Simulation summary

Calculations on Ca3CoO (Pm-3m) with hybrid DFT (HSE06) (remark: doubtful) yield a softest optical mode frequency at q = 0 (negative if unstable) of 111.4 1/cm.
Calculations on triclinic C$_3$H$_6$Cl$_6$Si$_3$ (#2) with PET-OMat-S+D3(BJ) (machine-learned potential) yield a softest optical mode frequency at q = 0 (negative if unstable) of 36.60 1/cm.
With PET-OMat-S (machine-learned potential), we obtain for orthorhombic Cu$_2$InSn (#59) (started as Pmmn) a softest optical mode frequency at q = 0 (negative if unstable) of 33.56 1/cm.
Calculations on orthorhombic BaBi$_2$ (#63) with MACE-MPA-0 (machine-learned potential) yield a softest optical mode frequency at q = 0 (negative if unstable) of -62.28 1/cm.
Calculations on H8NC3Cl (P21/c) (+2.4% uniaxial strain along [010], other dimensions held) with DFT-PBEsol yield a softest optical mode frequency at q = 0 (negative if unstable) of 31.70 1/cm, an ε$_∞$ (isotropic average) of 2.531 and a mean long-wavelength refractive index of 1.591.
Calculations on tetragonal Ni$_3$Mo$_2$Al (#123) with hybrid DFT (HSE06) yield a softest optical mode frequency at q = 0 (negative if unstable) of 109.5 1/cm.
With MACE-MPA-0 (machine-learned potential), we obtain for hexagonal ScNi$_3$Si$_2$ (#191) a softest optical mode frequency at q = 0 (negative if unstable) of 51.88 1/cm.
Calculations on AgW3 (Fm-3m) (on the lattice of FeW3) with DFT-PBEsol yield a softest optical mode frequency at q = 0 (negative if unstable) of 130.5 1/cm.
With MACE-MPA-0 (machine-learned potential), we obtain for Co2PtNi (Pmma) a softest optical mode frequency at q = 0 (negative if unstable) of 89.77 1/cm.
Calculations on SnNiIn2 (P3m1) with PET-OMat-S (machine-learned potential) yield a softest optical mode frequency at q = 0 (negative if unstable) of 30.85 1/cm.
Calculations on Fe7Pt (I4/mmm) with SevenNet-0 (machine-learned potential) yield a softest optical mode frequency at q = 0 (negative if unstable) of 46.99 1/cm.
Calculations on orthorhombic Zr$_3$PbO (#63) with SevenNet-0 (machine-learned potential) yield a softest optical mode frequency at q = 0 (negative if unstable) of 65.01 1/cm.
With CHGNet 0.3.0+D3(BJ) (machine-learned potential), we obtain for triclinic CH$_7$F$_5$N$_6$O$_2$S (#2) (at 1 GPa) (remark: doubtful: it relaxed to a cell whose proportions differ from the given one's by over 8%) a softest optical mode frequency at q = 0 (negative if unstable) of 49.75 1/cm.
Calculations on cubic Rh$_7$Ag (#225) with PET-OMat-S (machine-learned potential) yield a softest optical mode frequency at q = 0 (negative if unstable) of 95.62 1/cm.
With PET-OMat-S (machine-learned potential), we obtain for Mo3Ir2Ni (P-6m2) a softest optical mode frequency at q = 0 (negative if unstable) of 62.61 1/cm.
With DFT-PBEsol, we obtain for TaCr2AlC2 (P63/mmc) a softest optical mode frequency at q = 0 (negative if unstable) of 50.36 1/cm.